DFT results

At the GGA-PBEsol level, Ru (space group P63/mmc) (in shear on (0001) along [2-1-10], other stresses relaxed) (remark: past the first instability in r2SCAN) shows a true shear stress at a shear strain of 10.5% of 18.0 GPa, a true shear stress at a shear strain of 14% of 20.2 GPa, a true shear stress at a shear strain of 15.9% of 20.5 GPa, a true shear stress at a shear strain of 17.5% of 20.3 GPa, a true shear stress at a shear strain of 18.4% of 20.0 GPa and a true shear stress at a shear strain of 19.2% of 19.4 GPa.

At the HISS level, N replacing O, plus added H, near the interface of an amorphous Al2O3 layer on amorphous InGaZnO4 (6.5 Å into the amorphous InGaZnO4 from interface 1) (remark: one site in one model; includes a wider rearrangement of the stack; its depth differs with its charge; not checked against measurements) shows a binding energy of H relative to a free H atom (positive if bound), charge state +1 before and after binding of 2.48 eV.

According to r²SCAN, Bi at the Σ5 (310)/[001] symmetric tilt GB in body-centred cubic Mo (substituting for Mo 2.1 Å from the boundary plane, one solute atom per 0.78 nm²) (remark: this method missed its lab check) has a segregation energy relative to a substitutional site in bulk Mo (negative = favorable segregation) of -0.62 eV.

According to DD-PBE0 on HSE06 geometries, Sc substituting for Hf complexed with Si substituting for Hf (Sc_Hf–Si_Hf) in monoclinic HfO2 (space group P21/c) (charge 0, spin 1/2, about C1 symmetry, nucleus: Sc with 6 O at 2.05 to 2.27 Å, part of the defect, 3.04 Å from the atom with the most spin) (remark: not checked against measurements; a lower, rearranged state exists) has an eQV_zz/h at the ⁴⁵Sc nucleus of -33.9 MHz.

At the LAK on r2SCAN geometries level, the 108 O atoms in amorphous In2O3 (defect-free, quenched sample 7) (remark: such values missed their lab check; a learned potential made the glass) shows a mean absolute ¹⁷O NQCC (C_Q) over all O nuclei of 2.92 MHz, a mean oxygen-17 quadrupolar coupling magnitude C_Q for the 44 atoms with 3 metal nearest neighbours of 4.08 MHz and a mean oxygen-17 quadrupolar coupling magnitude C_Q for the 64 atoms with 4 metal nearest neighbours of 2.12 MHz.

According to GGA-PBEsol, the band of the C-C stretch of CH3 bonded to C (mixed with the N-C stretch of CH3 bonded to N; the higher in wavenumber of 2 such; 2 modes per cell) at the reacting site before the step O-H* + (O)2Hf(NEtMe)2* → (O)3Hf(NEtMe)* + HNEtMe (earlier: Hf(NEtMe)4 binds at O-H and loses NEtMe as HNEtMe, then the grafted group loses NEtMe as HNEtMe to another O-H) on amorphous SiO2 with 4.1 OH per nm² (1.5 nm² cell) (remark: such values missed their lab check in r2SCAN+rVV10; one small patch, and a learned potential made the glass) has a mean harmonic wavenumber weighted by IR intensity of 1048 1/cm.

According to r2SCAN+rVV10, an N atom (in C10H24N3W; bonded to 2 C and W, and to Al of the surface) of reacted W(NtBu)2(NMe2)2 (split into C10H24N3W (on Al and N) and C2H6N (on Al)) on bare (10-10) face of AlN (coverage 0.59 per nm²) (remark: other products may be lower) has a minimum bond distance r_min(N–C) of 1.47 angstrom, a distance from N to its farthest bonded C neighbor of 1.49 angstrom, a bonded N–W distance of 2.19 angstrom, a nitrogen–aluminum bond distance to the surface of 1.96 angstrom and a height above the topmost non-hydrogen atom of the adsorbate-free surface of 1.8 angstrom.

At the GGA-PBEsol level, the band of the O-H stretch of OH bonded to Ga (one mode per cell) at the reacting site before the step O-H* + HfCl4 → O-HfCl3* + HCl on amorphous InGaZnO4 surface with 6.9 OH groups per nm² (1.2 nm² cell) (remark: not checked against measurements; one small patch, and a learned potential made the glass) shows an infrared band strength per cell for out-of-plane polarisation of 11 km/mol.

At the r2SCAN+rVV10 level, Mo_W in freestanding 1L WS2 (2H phase, biaxial strain ε = +2%) (remark: a lower bound, as the guest's own compounds aren't counted; not checked against measurements) shows a neutral defect formation energy (W-rich, Mo from bcc Mo) of -0.26 eV and a neutral defect formation energy (S-rich, Mo from bcc Mo) of -2.77 eV.

According to r2SCAN+rVV10 on rescaled r2SCAN geometries, interstitial Cl in TaSi2 (space group P6222) (most stable site, Cl taken from Cl2 gas) (remark: not checked against measurements) has a solution energy without ZPE correction of 6.53 eV and a ΔE_sol (with r2SCAN ZPE correction) of 6.57 eV.

At the HSE06 at r2SCAN's lattice level, Fe substituting for Ga complexed with interstitial Be (Fe_Ga–Be_i) in wurtzite GaN (space group P63mc) (charge +2, Cs symmetry, local vibrational mode: the highest of 5) shows an ω_harm of 860 1/cm.

According to r²SCAN, Mg solute atom in the Σ9 (221)/[1-10] symmetric tilt GB of face-centred cubic Ir (substituting on the most open Ir site, one solute atom per 0.89 nm²) (remark: this method missed its lab check) has a segregation energy relative to a substitutional site in bulk Ir (negative = favorable segregation) of -0.09 eV.

At the r2SCAN+rVV10 level, a shorted capacitor of tetragonal (P4mm) PbZr0.5Ti0.5O3 (001) between V(001) electrodes (17 cation planes thick, ending in PbO, ordered alloy, bcc V strained to fit the film, single domain, planes counted from the interface that the polarization points away from) (remark: not checked against measurements; the electrode is strained by up to 5.3%; an interface reacted) shows a local density of states at the Fermi energy in cation plane 1 of 0.26 per eV per cation, a local density of states at the Fermi energy in cation plane 2 of 0.028 per eV per cation, a local density of states at the Fermi energy in cation plane 3 of 0.0047 per eV per cation, a local density of states at the Fermi energy in cation plane 4 of 0.0013 per eV per cation, a local density of states at the Fermi energy in cation plane 5 of 0.00011 per eV per cation and a local density of states at the Fermi energy in cation plane 6 of 4.5e-05 per eV per cation.

At the HSE level, the F_O defect in a-In-Ga-Zn-O with a cation ratio of In:Ga:Zn = 1:3:2 (at an O site originally bonded to Ga at 1.89 Å, Zn at 1.99 Å, Zn at 1.99 Å, Zn at 2.00 Å) (remark: a learned potential made the glass; not checked against measurements; one site in one model) shows a Fermi level, counted upwards from the conduction band minimum, at which the ion takes two electrons and parts into a neutral O vacancy and a distant ion (charge +1) of 0.62 eV.

According to PBEsol ΔSCF on r2SCAN geometries, a Ta atom (bonded to 1 O at 2.04 Å and 5 N at 2.07 to 2.31 Å; bonded to the added O; 2.1 Å into the electrode from the electrode's outer plane) at interstitial O (3.3 Å into the electrode from the electrode's outer plane) in a stack of TaN(001)/a-SiO2/TaN(001) stack with 4.0 extra O atoms per nm² (remark: atoms' shifts narrowly missed their lab check; one small model of the interface; includes a wider rearrangement of the stack) has a Ta 4f core-level shift (CLS) referenced to the same atom in the defect-free cell of 0.35 eV, a Ta 4f chemical shift due to initial-state effects, relative to the same atom in the defect-free system of 0.24 eV and a contribution of final-state screening to the tantalum 4f XPS shift compared with the same atom without the defect of 0.11 eV.

At the PBEsol on rescaled r2SCAN geometries level, S trapped at a vacancy in Al (space group Fm-3m) (vacancies in equilibrium, under 1 bar each of H2S and H2, if no compound forms) (remark: not checked against measurements) shows a common logarithm of the equilibrium S-to-host atom ratio in solid solution at 100 °C of -8.4, a common logarithm of the equilibrium S-to-host atom ratio in solid solution at 400 °C of -5.0 and a common logarithm of the equilibrium S-to-host atom ratio in solid solution at 800 °C of -3.3.

At the HSE level, oxygen interstitial (O_i) in amorphous In-Ga oxide with In:Ga = 1:5 (at a site where it rests at charge 0 as a peroxide ion, with O bonded to Ga at 1.87 Å, Ga at 2.12 Å, and O bonded to Ga at 1.89 Å) (remark: a learned potential made the glass; not checked against measurements, and a related check on crystals missed; a single hole may be bound too weakly; one site in one model; includes a lasting rearrangement of the glass) shows a trap depth Ec − Et (0/−) of 1.31 eV, a trap depth Ec − Et (−/2−) of 1.82 eV, a trap level Et − Ev (0/−) of 1.95 eV and a trap level Et − Ev (−/2−) of 1.44 eV.

According to HSE, F on O's site next to F on O's site in HfSiO4 (space group I41/amd) (charge +1, spin 1/2, about C2 symmetry, nucleus: Hf with 8 O at 2.11 to 2.27 Å, 3.66 Å from the atom with the most spin, mean of 2 alike) (remark: this charge is never the stable one; the isotropic part lacks core polarization) has a ¹⁷⁷Hf principal hyperfine coupling constant (smallest in magnitude) of 6.72 MHz, a ¹⁷⁷Hf A-tensor eigenvalue of intermediate magnitude of 6.75 MHz and a largest-magnitude principal value of the ¹⁷⁷Hf hyperfine tensor of 8.29 MHz.

According to transition-state theory on r2SCAN+rVV10, a single Co adatom on Cu(100) with Pb in a quarter of its top layer (remark: not checked against measurements; the adatom is metastable, as it's lower once it enters or rearranges the surface; the added element's arrangement is assumed) has a rate constant k_hop(25 °C) per path, easiest direction of 2800 s⁻¹, a rate constant k_hop(100 °C) per path, easiest direction of 190000 s⁻¹, a rate constant k_hop(250 °C) per path, easiest direction of 2.3e+07 s⁻¹ and a rate constant k_hop(400 °C) per path, easiest direction of 3.4e+08 s⁻¹.

At the HSE level, O-deficient, C-doped monoclinic HfO2 (P21/c), 3.12% of anion sites holding C and 3.12% of O sites empty for charge neutrality (stress-free, Hf32C2O60 cell) (remark: not checked against measurements) shows an orientationally averaged ε∞ of 4.43.

At the r2SCAN with half a core hole level, an O atom (neighbours Ga at 1.84 Å (which has 4 O), Ga at 1.87 Å (4 O), Ga at 2.04 Å (6 O)) in amorphous phase of In-Ga-Zn-O with 1:4:1 cation stoichiometry (defect-free, quenched sample 3, 1 eV broadening, energy scale calibrated to ZnO's measured peak) (remark: not checked against measurements; a learned potential made the glass) shows a cross section at the 1st of 2 maxima in the O K-edge NEXAFS spectrum of 1.35 Mb and a X-ray absorption cross-section σ at the 2nd of 2 O K-edge peaks of 1.02 Mb.

According to PBEsol ΔSCF on r2SCAN+rVV10 geometries, a C atom (in a molecule with no bond to the surface; bonded to 3 H and C; one of 4 alike) of intact adsorbed SiH3(NiPr2) on amorphous Al2O3 with a surface OH density of 7.2 nm⁻² (coverage 0.90 per nm²) (remark: not checked against measurements; one small patch, and a learned potential made the glass; the surface is metastable, as it has a lower form) has a C 1s BE shift (reference: C attached to C and 3 H in SiH3(NiPr2) vapor) of -0.29 eV.

At the rev-vdW-DF2 level, CH2CHCHC on Si-terminated HfSi(210) (b < c < a setting) (remark: this method missed its lab check) shows a reaction energy of formation from gaseous CH4 and gaseous H2 of 3.84 eV.

At the HSE06 on r2SCAN geometries level, tin-doped InAlP2 (P-4m2) with [Sn_In] = 1.4×10²¹ cm⁻³ (12.5% of that sublattice) (ordered alloy, periodic array of neutral dopants, at the undoped r2SCAN lattice, no spin-orbit coupling) (remark: this method missed its lab check) shows a Drude effective mass of the dopant-free host with as many conduction electrons, modelled with rigid bands of 0.438 mₑ and a bare plasma energy for the same number of electrons in the rigid bands of the undoped host of 2.07 eV.